Simulation summary

Formula  Space group  Theory  Remark  Incompressibility [GPa]
Hf<sub>2</sub>ZnN  R-3m  PBEsol  -  153
Ag<sub>5</sub>Sn  R32  r²SCAN  -  94
In2AlGa3P4As2  C2  GFN1-xTB (tight binding)  -  68
Mg<sub>4</sub>Zn<sub>4</sub>Te<sub>3</sub>Se<sub>5</sub>  P1  PET-OMat-S+D3(BJ) (machine-learned potential)  -  49
In<sub>7</sub>P<sub>4</sub>As<sub>3</sub>  Cm  GFN1-xTB (tight binding)  -  61
Mg<sub>2</sub>Ag<sub>3</sub>PdAl<sub>4</sub>  P1  MACE-MPA-0 (machine-learned potential)  doubtful  72
ZnAlGaSiAs<sub>4</sub>  I-4  PBEsol  -  73
LaScHfPt<sub>2</sub>  F222  HSE06  -  113
Co<sub>3</sub>CuNi  Cm  r²SCAN  -  201
V<sub>4</sub>Mo<sub>2</sub>MnFe  Pmm2  PBEsol  -  248
Mn<sub>3</sub>Fe<sub>4</sub>Co<sub>2</sub>Ni  Pmmm  PBEsol  doubtful  188
Cs<sub>2</sub>SnCl<sub>4</sub>I<sub>2</sub>  I4/mmm  PBEsol  -  11
V<sub>2</sub>PtSi<sub>2</sub>  P4/mbm  SevenNet-l3i5 (machine-learned potential)  -  199
In<sub>3</sub>Ga<sub>2</sub>AsNSb<sub>3</sub>  P1  SevenNet-l3i5+D3(BJ) (machine-learned potential)  -  39
TiV<sub>2</sub>Mo  F-43m  PBEsol  -  190
In4AlGaP3Sb3  Pmm2  PET-MAD-S 1.6 (machine-learned potential)  -  55